First-principles data

## cubic Al (Fm-3m), (111) cleavage through a layer of interstitial N, 3.63 N per nm² or 1 per 4 primitive cells of the plane, neutral cell, cut between atomic planes 2.30 Å apart
r²SCAN results
remark: not checked against measurements
change in relaxed cleavage energy per nitrogen atom (energy of segregation from the crystal to the cleaved surface, negative means embrittlement): -0.48 eV
relative change in relaxed work of separation with respect to the pure crystal: -14.8 %
relaxed cleavage energy (sum over both faces): 1.61 J/m²